DFT results

Mo<sub>3</sub>Ni<sub>3</sub>Ge<sub>2</sub>P in P-62m by DFT-r2SCAN → ΔH<sub>f</sub> -0.3 eV per atom